DFT results

PBEsol gives S-segregated Rh(111)/TiN(001) coincidence interface (1 solute per 1.00 nm², 16:11 surface unit cell match, twist angle 4.3°, TiN strain 2.4% and -0.8%) (remark: not checked against measurements; an idealized interface, with no sites tried inside the TiN) an E_seg at the most favorable segregation site, relative to a substitutional site in bulk Rh (negative if bound) of -1.37 eV.

r2SCAN predicts that W segregant at the coincidence interface between Rh(111) and β-Si₃N₄(0001) (solute on the most compressed Rh site, one per 1.56 nm², 25:3 cell match, 30° rotation, Si₃N₄ strain 2% and 2%) (remark: not checked against measurements; an idealized interface, with no sites tried inside the Si3N4) has an impurity segregation energy with respect to the substitutional position in bulk Rh (negative = attractive) of -0.07 eV.